monoclinic InGaZnO$_4$ (IGZO) [#10], vacant O site adjacent to a N dopant on an O site, ordered cation distribution, stable (not metastable) configuration for each charge state by HSE06 (remark: a charge isn't stable at this strain; not checked against measurements) -> E$_{form}$(ε$_{biax}$ = +2%) − E$_{form}$(ε$_{biax}$ = 0), (001) plane, q = -1, E$_F$ = E$_V$ 38 meV
cubic Si (silicon) [#227], Si primary knock-on atom (PKA), 144-atom simulation box at 0 K, one trajectory at recoil energy 24.8 eV, 4 bonded Si neighbours, knock-on along [0.33 0.32 1] at 30° to the direction towards one of them, Si atom 2.0 Å forward along the recoil axis and 1.2 Å off it by r2SCAN molecular dynamics (remark: from the last frame, without relaxing) -> number of silicon vacancies remaining 1, number of displaced atoms remaining (interstitial, off-site or antisite) 1, number of replacement atoms (excluding antisites) 2, distance between the initial and final positions of the primary knock-on atom (PKA) 5.2 angstrom
the gas-phase dissociation LaCl2(NCO) → LaCl(NCO) + Cl by ωB97M-V//ωB97X-D3(BJ) (remark: not checked against measurements) -> BDE(0 K) 5.41 eV
SiH* dissociation to H* + Si* over Si-terminated NbSi$_2$(10$\bar{1}$2) by rev-vdW-DF2 (remark: not checked against measurements) -> reaction energy E$_{rxn}$, non-interacting separate adsorbates 0.01 eV
2×1-reconstructed Si$_{0.5}$Ge$_{0.5}$(100) surface, one H on each dimer atom, after it has adsorbed 3.3 HF per nm², removal of one surface atom as SiF4(g), 1.23 nm² surface cell by r2SCAN+rVV10 (remark: not checked against measurements; a rebuilt layer, which a real surface needn't reach; an upper bound; one random arrangement of the alloy) -> energy of removal at the most favourable site found, using surface ligands where any are needed 1.69 eV
body-centered cubic lithium, r²SCAN geometry by HSE06 + Boltzmann transport with a constant mean free path (remark: the same calculation in r2SCAN missed its lab check) -> n$_H$(295 K) from the magnitude of the mean Hall coefficient 4.76 ×10²² cm⁻³, μ$_{Hall}$/ℓ (T = 295 K, MFP ℓ in nm) 1.36 cm²/Vs
cubic NiSi$_2$ (nickel disilicide) [#225], off-center H_Si by PBEsol + defect scattering theory (remark: not checked against measurements; the real crystal may never be dilute in its defects) -> dilute-limit defect resistivity per at.% 9.99 μΩ cm per at.%
hydroxylated monoclinic HfO$_2$ ($\bar{1}$11) facet with 2.3 terminal OH and 2.3 μ-OH groups per nm², surface O atom (bonded to H and Hf, and to C of the adsorbate; 0.3 Å above the adsorbate-free surface's top heavy atom) beside intact adsorbed acetone, adsorbate coverage of 0.76 per nm² by HSE06 ΔSCF on r2SCAN+rVV10 geometries (remark: its lab check passed, but had no case like this; a bond of the surface opens) -> O 1s XPS peak position on a binding-energy scale zeroed at the adsorbate-free surface's vacuum level and calibrated with one measured line 538.13 eV, E$_B$(O 1s) − E$_B$(substrate O 1s) 2.94 eV